{"formula": "gaseous Co(CO)3(NO)", "xc": "r2SCAN-D4//PBE0-D3(BJ)", "remark": "the program warned about an electronic state", "energy of the triplet relative to the broken-symmetry singlet [kJ/mol]": 136.0}